Calculated properties

- Sr₂ZnUS₅ [Cmc2₁]: r²SCAN energy separation to the next valence band of the same spin 0.00 eV
- dicesium lithium hexacyanochromate(III) (Cs₂LiCr(CN)₆) [Fm3̄m]: r²SCAN energy separation to the next valence band of the same spin 0.01 eV
- Na4Sc3MoO8 [R-3m]: r2SCAN+U energy separation to the next valence band of the same spin 0.13 eV
- stannite-type copper manganese tin selenide: r²SCAN energy separation to the next valence band of the same spin 0.01 eV